DFT results

Formula, Space group, Case, Method, Remark, Substitutional energy [eV]
trigonal In2GaAlAs4, P3m1, "Mg_{In} (site 1 of 2), 1 out of 8", BEEF-vdW, -, -0.18
hexagonal Hf5Ge3, P6_3/mcm, "La_{Hf} (8-fold site), 1 out of 20", optPBE-vdW, doubtful, 1.94
Mg2TiIr5B2, P4/mbm, "C substituting for B, 1 in 8", r²SCAN, doubtful, 2.32
tetragonal Al2SiSe, I-42d, "As_{Si}, 1 out of 8", LDA, doubtful: it includes the strain energy of another functional's geometry, -0.47
orthorhombic La2CoAl8, Cmmm, "Ga_{Al} (site 3 of 3), 1 out of 24", PET-OMat-S (machine-learned potential), -, -0.04
monoclinic Ge7SSe3Te3, Cm, "Bi_{Ge} (site 2 of 7), 1 out of 28", WC, doubtful: it includes the strain energy of another functional's geometry, 0.64
triclinic Li4WO5, P-1, "Co_{Li} (site 2 of 5), 1 out of 16", r²SCAN, -, 3.32
double perovskite MgLa2GeO6, -, "Cd_{La}, 1 out of 6", r²SCAN, -, 8.44
tetragonal TlCuS, P4/nmm, "N_{S}, 1 out of 8", SG4, doubtful: it includes the strain energy of another functional's geometry, 3.12
orthorhombic KAu2PSe4, I222, "Sb_{P}, 1 out of 4", PBEsol, -, 0.21
cubic La4Ge3, I-43d, "Bi_{Ge}, 1 out of 12", PBEsol, -, -0.23
tetragonal Ta4Nb3V, P4/mmm, "Mo_{Nb} (14-fold site), 1 out of 12", PBEsol, -, -0.34
AlB2-type scandium diboride, "P6/mmm, no. 191", "Na substituting for Sc, 1 in 8", optB88-vdW, doubtful: it includes the strain energy of another functional's geometry, 3.97
tetragonal Hf4ZrCu, P4/mmm, "Ta_{Zr}, 1 out of 4", r²SCAN, -, 0.50
L10 CoPt, -, "Ta_{Co}, 1 out of 16", PBEsol, -, -1.81
tetragonal Cu2CdGeSe4, -, "B_{Ge}, 1 out of 8", r²SCAN, -, 0.80
MgSc2InN, P4/mmm, "C substituting for N, 1 in 8", SevenNet-l3i5 (machine-learned potential), -, 2.35
BaTiO3, P21/m, "Sc substituting for Ba, 1 in 6", r²SCAN, -, 0.39
rhombohedral Zr3Ir4, R-3, "Au_{Ir} (14-fold site), 1 out of 16", MACE-MPA-0 (machine-learned potential), -, -0.09
orthorhombic Ca2SnO4, Pbam, "Rh_{Ca}, 1 out of 8", PET-OMat-S+D3(BJ) (machine-learned potential), -, 7.66
wurtzite GaN, P6_3mc, "Re_{Ga}, 1 out of 18", HSE06, doubtful: it includes the strain energy of another functional's geometry, 5.24
tetragonal Rh3NiAl4, P4/mmm, "Co_{Rh} (14-fold site), 1 out of 12", PET-OMat-S (machine-learned potential), -, 1.06
monoclinic CaYAgS3, C2/m, "As_{S} (next to 4 Ag and 2 Y), 1 out of 18", PBEsol, -, 1.87
rhombohedral CrRu2Sn, R-3m, "Al_{Sn}, 1 out of 8", r²SCAN, -, -0.97
cubic TiFe4Zn, F-43m, "Ag_{Zn}, 1 out of 4", PET-OMat-S (machine-learned potential), -, 0.83
Sb2Se2Te, R3m, "Br substituting for Se (6-fold site), 1 in 14", r²SCAN+D3(BJ), -, 0.11
cubic Y3PbC, Pm-3m, "Ge_{Pb}, 1 out of 8", HSE06, -, 0.27
Y3Co2Sn3, P-1, "Bi substituting for Sn (3-fold site), 1 in 12", MACE-MPA-0 (machine-learned potential), -, 0.44
ScZr4In, C2/m, "Nb substituting for Sc, 1 in 6", BEEF-vdW, doubtful: it includes the strain energy of another functional's geometry, 0.56
La3Al4Ge2, C2/m, "Zn substituting for Ge, 1 in 6", r²SCAN+SOC, -, 0.90
Sr2Cu3InGe4, P-4m2, "Hg substituting for In, 1 in 4", MACE-MPA-0 (machine-learned potential), -, 0.35
stibnite Sb2S3, -, "W_{Sb} (5-fold site), 1 out of 16", r²SCAN+rVV10, -, 1.12